Calculated properties

compound; symmetry; case; theory; remark; result
Ta4C3N; Pm-3m; -; DFT (r2SCAN); has imaginary modes; "most imaginary phonon frequency -57 cm-1; maximum phonon frequency 671 cm-1"
rhombohedral Sc6WO12; R-3; n-type carriers; r²SCAN + spin-orbit coupling; The electrons are so heavy that they may hop rather than move in bands, which the calculation assumes; "Seebeck coefficient α for a doping density of 1e+18/cm³ at 600 K -790 μV/K; Seebeck coefficient α for a doping density of 1e+19/cm³ at 600 K -591 μV/K; Seebeck coefficient α for a doping density of 1e+20/cm³ at 600 K -392 μV/K; Seebeck coefficient α for a doping density of 1e+21/cm³ at 600 K -190 μV/K"
CdInPS; R3m; -; HSE06 + spin-orbit coupling; -; undoped thermopower S at 900 K with relaxation time inversely proportional to the DOS -861 μV/K
tetragonal TmAgTe2; -; -; r²SCAN+rVV10; -; "dNN(Ag–Te) 2.86 Å; dNN(Tm–Te) 2.99 Å"
monoclinic PdSe2O5; C2/c; -; r²SCAN+rVV10; -; specific heat at constant volume at 298 K 0.436 kJ/(kg K)
alpha-tin selenide; -; 300 K; r²SCAN+rVV10; -; "median free path of the heat carriers 14 nm; thermal-conductivity-weighted median phonon group velocity 1.4 km/s; τ_median of heat-conducting phonons 9.6 ps"
orthorhombic Cs2Al2Si3O10; Fdd2; -; DFT (r2SCAN); signs depend on the cell's orientation; "piezoelectric stress coefficient e15 0.13 C/m2; piezoelectric stress coefficient e24 -0.19 C/m2; piezoelectric stress coefficient e31 0.04 C/m2; piezoelectric stress coefficient e32 0.07 C/m2; piezoelectric stress coefficient e33 0.34 C/m2"
monoclinic gallium tantalate (GaTaO4); C2/m; 300 K; DFT (r2SCAN); -; "median free path of the heat carriers 67 nm; thermal-conductivity-weighted median phonon group velocity 2.9 km/s; τ_median of heat-conducting phonons 17 ps"